ReNbS2Te2, sheet, +2.4% biaxial strain in its plane / DFT-PBEsol (remark: doubtful) / ionisation energy: 4.35 eV
Hf1 O6 Si2 in No. 21, -1.6% biaxial strain in the (100) plane / DFT-PBEsol / electron band mass: 0.56 m_e